- wurtzite AlN (space group P6₃mc), Ge–Ca defect pair (Ge(Al)–Ca(Al)), charge -1, spin 1/2, about C1 symmetry, nucleus: N with 3 Al at 1.86 to 1.87 Å and 1 Ge at 1.97 Å, 1.97 Å from the atom with the most spin: DFT-HSE06 (remark: this charge is never the stable one) smallest-magnitude principal value of the ¹⁴N hyperfine tensor 62.7 MHz, ¹⁴N HFC principal value A_ii (second largest in magnitude) 62.9 MHz, ¹⁴N HFC tensor principal value of greatest magnitude 84.0 MHz, core spin-polarisation contribution to the ¹⁴N Fermi contact term -6.00 MHz